Computed values

r2SCAN on r2SCAN+rVV10 geometries predicts that Zr in place of Nb at the 180° domain wall on (11-20) in R3c LiNbO3 (the Y wall, charge -1, defect at (0, 0, 0) of the non-polar parent's rhombohedral cell, one defect per 82 Å² of wall) (remark: not checked against measurements; uncorrected for its images' field, which can attract the wall) has an Eb (wall step through the defect, easier direction) of 0.114 eV, an Eb (wall step through the defect, harder direction) of 0.114 eV, a largest overall uphill energy for the domain wall to get past the defect, easier of the two directions of 0.290 eV and an overall activation energy for the domain wall to cross the defect, harder direction of 0.291 eV. r²SCAN gives an H atom (of a hydroxyl; nearest O at 0.983 and 1.82 Å; its O has Ga at 1.91 Å (which has 4 O), Zn at 2.06 Å (3 O), Zn at 2.46 Å (5 O)) at interstitial H (charge -1; as a hydroxyl; nearest metals Ga at 2.4 Å, Zn at 2.5 Å, Zn at 2.6 Å, Ga at 2.8 Å and Ga at 3.0 Å) in amorphous indium gallium zinc oxide with an atomic ratio of In:Ga:Zn = 1:1:4 (remark: such values missed their lab check, which had only other elements; a learned potential made the glass; it may ionize in a larger cell; metals trap two of the electrons, and in HSE06 such forms are almost never as stable as charge +1) an electric quadrupole coupling constant C_Q of the ²H nucleus of 0.238 MHz and an EFG asymmetry parameter η of 0.04. harmonic transition-state theory on rev-vdW-DF2 predicts that the elementary reaction Ru(CH₃CH(CH₂)CH₃)F₄* → RuF₄* + CH₃CH(CH₂)CH₃* on the Al termination of RuAl(100) (remark: this method missed its lab check on barriers; only an estimate, as no saddle converged) has a log10 of the forward rate constant in s⁻¹ at 200 °C of -4.7, a log10 of the forward rate constant in s⁻¹ at 300 °C of -1.4, a log10 of the forward rate constant in s⁻¹ at 400 °C of 0.9 and a log10 of the reverse rate constant in s⁻¹ at 300 °C, per site at unit coverages of -4.9. r2SCAN+rVV10 predicts that calcium-doped Hf₀.₅Zr₀.₅O₂ in the polar Pca2_1 phase, Ca on 3.12% of cation sites with compensating V_O on 1.56% of O sites ((111) film, εxx = εyy = -2%, single SQS cell (Zr₁₆Hf₁₅CaO₆₃)) (remark: not checked against measurements) has a lattice parameter a of 5.207 angstrom, a b lattice parameter of 5.014 angstrom and a lattice parameter c of 5.053 angstrom. transition-state theory on ωB97M(2)//PBE0-D3(BJ) gives the gas-phase reaction TaEt5 + H2S → TaEt4(SH) + C2H6 (remark: not checked against measurements; the barrier from the reactants' complex may be much higher) a log10 of the effective first-order rate constant in s⁻¹ for 100 Pa of coreactant at 200 °C of -1.5, a log10 of the effective first-order rate constant in s⁻¹ for 100 Pa of coreactant at 300 °C of -1.0 and a log10 of the effective first-order rate constant in s⁻¹ for 100 Pa of coreactant at 400 °C of -0.6. PBE0-D3(BJ) gives the gas-phase reaction ZrF4(thf) → ZrF4 + THF (thf: tetrahydrofuran) (remark: not checked against measurements) a reaction enthalpy for bond cleavage at 298 K of 85.1 kJ mol⁻¹ and a ΔS of reaction at T = 298 K and p = 1 bar of 141 J/(mol K). r²SCAN predicts that an O atom (neighbours Ga at 1.91 Å (which has 3 O), Zn at 1.99 Å (4 O), Zn at 2.06 Å (5 O), Zn at 2.12 Å (5 O); 2.01 Å from the defect) at an O vacancy (charge +1; the missing O was bonded to 2 In and 1 Ga; nearest metals Ga at 1.3 Å, In at 2.3 Å, In at 3.0 Å, Zn at 3.1 Å and Zn at 3.6 Å) in non-crystalline InGaZnO₄ formed by cooling at 270 kelvin per picosecond (remark: a learned potential made the glass; it may ionize in a larger cell; this form is never the stable one in HSE06) has a s-orbital spin population in the atom's PAW sphere of 0.008 electrons and a l = 1 projected spin population in the atom's PAW augmentation sphere of 0.061 electrons. CCSD(T) with measured sublimation enthalpies and rev-vdW-DF2's formation energy of the solid gives the reaction 2 Ni(tmeda)Cl2(g) + 8/7 SiH3CH3(g) → Ni2Si(s) + 2 tmeda(g) + 1/7 SiCl4(g) + 8/7 CH3(g) + 24/7 HCl(g) (tmeda: tetramethylethylenediamine) a heat of reaction at 298 K (ΔH) of 2.98 eV. r²SCAN predicts that Ni on the Si site at the Σ11 (113)[1-10] symmetric tilt grain boundary in fluorite CoSi₂ (on the Si site under the strongest compression, 1 solute/0.94 nm²) (remark: not checked against measurements) has a segregation energy relative to a substitutional site in bulk CoSi₂ (negative = favorable segregation) of -1.45 eV. r2SCAN+rVV10 gives one H2O molecule in a-SiCN:H with 21 at.% H (modeled as Si₄₆N₃₂C₂₆H₂₈) (transition state for passage through the bottleneck of one cell (ring of 9 Si, 4 C and 5 N), centred 1.68 Å from the nearest atom of the undeformed glass, tightest contact H to N at 1.52 Å) (remark: the glass is a bond-switching model; for the intact gas, which may also react with the glass) a q_Bader(molecule) of -0.08 e, a longest molecular bond length of 1.005 angstrom, a Δr_max of the host atoms of 0.42 angstrom and a glass deformation energy E_def of 0.53 eV. HSE06-D3(BJ)//r2SCAN+rVV10 gives the etch step (*Ge)(*GeH)2GeH + HBr(g) → (*Ge)(*GeH)GeHBr + *GeH2 (HBr breaking the Ge-Ge chain bond) on Ge(110), with one H on each top Ge atom (1.36 nm² cell) (remark: its k-points omit Γ, so the gap may be too wide) a calculated HOMO–LUMO gap of the thin slab before the step, including surface states of 2.47 eV, a vacuum-referenced highest occupied eigenvalue of the slab prior to the step of -5.14 eV, a lowest unoccupied level of the slab relative to the vacuum level before reaction of -2.67 eV, a calculated transition-state bandgap of the thin slab with surface states of 2.03 eV and a calculated band gap of the thin slab with adsorbed products, including surface states of 2.37 eV. r2SCAN-D4/SMD//B3LYP-D4 gives the aqueous reaction HF + H13FSi9 (SMILES F[Si]12[SiH2][SiH]3[SiH2][SiH]([SiH2][SiH]1[SiH2]3)[SiH2]2) → H14F2Si9 (SMILES F[Si]1(F)[SiH2][SiH]2[SiH2][SiH]([SiH3])[SiH2][SiH]1[SiH2]2) (solutes in molecular (undissociated) form, 1 M in pure water, implicit solvation only) (remark: checked against only a few measurements; the continuum hydrates HF too weakly) a ΔG at 25 °C of -103.0 kJ mol⁻¹. r2SCAN+rVV10 gives Mn-doped m-ZrO₂ (P21/c), 3.12 cat% Mn, with 1.56% compensating O vacancies (stress-free, Zr₃₁MnO₆₃ SQS supercell, one configuration) a mean Bader charge on Mn atoms of 1.52 e, a mean Bader charge on Zr atoms of 2.68 e and a mean Bader charge on O atoms of -1.34 e. HISS predicts that the molecular O₂ interstitial defect in amorphous InGaO (In/Ga = 1/1) (site: beside a void, form at q = 0: triplet O₂, metal bonds: none on either O, EC − EF = 0 eV, reference: O₂(g)) (remark: a learned potential made the glass; not checked against measurements, and a related check on crystals missed; without dispersion; one site in one model; includes a lasting rearrangement of the glass) has an E_f (q = -2) of -1.61 eV. transition-state theory on optB88-vdW//r2SCAN+rVV10 predicts that the reaction HfCl4 → HfCl3* + Cl* at a full inhibitor layer of acetylacetone (enol) (bound by Hacac → C5H7O2* + ½ H2; 2.7 per nm²), less one molecule per cell, on Cu(111) (clean surface) (cell footprint 1.48 nm², gas pressure set to 10 Pa) (remark: not checked against measurements; its electronic state is in doubt; the product can fall back, so it assumes a further step that takes 1 s; with estimated vibrations) has a log10(net TOF / s⁻¹) at 150 °C, without competing reactions of -10.8, a log10(net TOF / s⁻¹) at 250 °C, without competing reactions of -8.5 and a log10(net TOF / s⁻¹) at 350 °C, without competing reactions of -7.0. rev-vdW-DF2 predicts that CO₂* → CO* + O* on Rh(111) precovered with 9.9 O/nm² (A = 1.01 nm²) (remark: the layer rearranges into a higher form than its reference, and a lower one may exist; the search may have missed a lower arrangement of the layer) has an oxygen-carbon distance in the activated complex (bond being broken) of 1.92 angstrom, an imaginary frequency of the transition state (magnitude, rigid slab) of 344 1/cm, a net Bader charge of the adsorbate at the transition state of -0.60 e and a change in forward activation energy on including zero-point energy of -0.06 eV. HSE06 predicts that the point defect As_{Ce} in ceria (CeO₂) (remark: r2SCAN misplaces the host's 4f levels; the host's gap may be too narrow; this method missed its lab check) has a (+1/0) donor level above the valence band of 2.96 eV and a (+1/0) donor level below the conduction band of 0.67 eV. PBE0-D3(BJ)//ωB97X-D3(BJ) gives the reactant-complex minimum on the gas-phase potential energy surface for the silylation CuCl + Si₂Cl₆ → Cu(SiCl₃) + SiCl₄ (singlet state) (remark: not checked against measurements) a ΔH_298 with respect to the isolated reactants of -84.0 kJ mol⁻¹. r2SCAN-D4//ωB97X-D3(BJ) gives gaseous Cu(OH)2 (name: dihydroxocopper) (remark: not checked against measurements) an ionization energy without geometry relaxation of 10.32 eV and an ionization energy (adiabatic) of 10.00 eV. B3LYP-D4/C-PCM predicts that the intermediate in the aqueous cleavage of the Si-O bond of Si(CH2SiH3)(OH)2-OSiH3 (a cluster model of a low-k film or a silane's monolayer) by OH⁻ (3 further explicit waters, etchant at 1 mol/L, associative path; at this point: adduct) has a distance between the central Si and the leaving O of 1.786 angstrom. HSE06 predicts that the point defect Cl_{O} in cubic magnesium oxide (space group #225) (charge-state-specific ground-state geometry) (remark: not checked against measurements) has a relaxation volume of the defect with charge +1, electron chemical potential at the VBM of 13.9 Å3, a relaxation volume ΔV_rel of the +1 charge state, Fermi energy at the conduction band edge of 24.2 Å3, a strain derivative of the defect formation energy, dE_f/dε, for biaxial tension in the (001) plane, q = +1, EF at the VBM of -197 meV/% and a linear coefficient of E_f(ε) for uniaxial stress in the [110] direction, ε > 0 in tension, charge state +1, εF at the VBM of -94 meV/%. r²SCAN predicts that a Zn atom (bonded to 4 O; 3.62 Å from the defect) at an O vacancy (charge 0; the missing O was bonded to 1 Ga and 2 Zn; nearest metals Ga at 1.6 Å, Zn at 1.6 Å, Zn at 1.7 Å, Zn at 3.2 Å and Ga at 3.3 Å) in amorphous Ga-Zn-O with Ga:Zn = 1:5 (remark: such values missed their lab check; a learned potential made the glass) has a ⁶⁷Zn NMR quadrupolar coupling parameter C_Q of 23.2 MHz and an EFG asymmetry parameter η of 0.13. LAK on r2SCAN geometries gives a Zn atom (neighbours O at 1.92, 1.94 and 2.09 Å; H at 1.76 Å; nearest metal Zn at 2.95 Å; 1.76 Å from the defect) at an O vacancy holding two H (charge +2; as one H on metal and a hydroxyl; the missing O was bonded to 3 In and 1 Zn; nearest metals Zn at 2.1 Å, In at 2.1 Å, In at 2.2 Å, In at 2.7 Å and Zn at 2.8 Å) in amorphous In-Zn-O with In:Zn = 1:3 (remark: such values missed their lab check; a learned potential made the glass) a ⁶⁷Zn NMR quadrupolar coupling parameter C_Q of 24.7 MHz and an EFG asymmetry parameter η of 0.73. PBE0-D3(BJ) predicts that gaseous Al(OH) has a central-atom-to-ligand Al-O distance of 1.678 angstrom, an IAO atomic charge at the Al center of 0.51 e and a q(Al) of the central atom from Bader analysis of 0.89 e. harmonic transition-state theory on RPBE//rev-vdW-DF2 gives RuH(PF₂)(PF₃)* → RuH(PF₃)* + PF₂* on Ru(0001) (remark: a bond is so stretched that an adsorbate may be little more than its pieces; a ligand is bound by another atom than usual; the barrier may be too low, as DFT didn't follow the whole path; an earlier saddle may be higher) a log10 of the reverse rate constant in s⁻¹ at 300 °C, per site at unit coverages of 7.3. ωB97M-V//ωB97X-D3(BJ) predicts that the gas-phase dissociative electron attachment e⁻ + Si(O)HMe → Si(O)Me + H⁻ (remark: not checked against measurements) has a reaction threshold energy from thermochemistry at 0 K of 2.82 eV. PBEsol on r2SCAN geometries gives Mo diffusing by the vacancy mechanism in hexagonal rhenium (space group #194) (occupying the Re lattice site, associated with a missing Re atom) (remark: the same calculation in r2SCAN missed its lab check on differences between solutes) an activation energy for diffusion including vacancy formation, thermal equilibrium vacancies of 5.10 eV and an activation energy of diffusion at a fixed vacancy concentration of 1.60 eV. ωB97M-V//r2SCAN+rVV10 gives the reaction O-H* + SiMe2(C2H4CF3)(NMe2) → O-SiMe2(C2H4CF3)* + HNMe2 (SiMe2(C2H4CF3)(NMe2) = (dimethylamino)dimethyl(3,3,3-trifluoropropyl)silane) on amorphous Al₂O₃ surface with an OH density of 7.2 nm⁻² (supercell area of 1.11 nm²) (remark: not checked against measurements; one patch of a glass that a learned potential made; the gaseous product is hardly bound there; the slab has a lower form) an energy of the adsorbed products relative to the separated reactants of -0.74 eV. optB88-vdW//rev-vdW-DF2 gives the CH₃CH₂C(O)CCHCCHCH adsorbate on Mo(110) (remark: the same calculation in rev-vdW-DF2 missed its lab check) a formation energy E_f with respect to gaseous CH₄, H₂O and H₂ of 4.89 eV. r2SCAN-D4//ωB97X-D3(BJ) gives the gas-phase reaction Al(CH3CH(CH3)O)(CH3)2 + SiH(OSiH3)3 → AlH(CH3CH(CH3)O)(CH3) + Si(CH3)(OSiH3)3 (second reactant: a molecular model of a hydride; surface modeled: silica) (remark: not checked against measurements) a heat of reaction ΔH at 298 K of -13.9 kJ mol⁻¹. B3LYP-D4/C-PCM gives the intermediate in the aqueous cleavage of the Si-O bond of Si(OH)3-OHf(OH)3 (a cluster model of a silicate of Hf) by F⁻ (3 further explicit waters, etchant at 1 mol/L, associative path; at this point: adduct) a distance between the central Si and the leaving O of 1.829 angstrom, a new Si–F bond length of 1.720 angstrom and an angle subtended at the central atom by the added group and the leaving group of 177 degrees. HSE06 ΔSCF gives an Al atom (bonded to 4 O at 1.81 to 2.23 Å; 1.6 Å from the defect's centre; 3.7 Å into the amorphous Al2O3 from the interface) at an O vacancy (charge 0; 5.2 Å into the amorphous Al2O3 from the interface) in a stack of a-Al₂O₃/a-InGa₃Zn₂O₈ stack (remark: atoms' shifts narrowly missed their lab check; one small model of the interface; the frozen core made Al's shifts 12% off in test molecules) an Al 2p binding energy shift relative to the average inside the defect-free amorphous Al₂O₃ of -0.81 eV.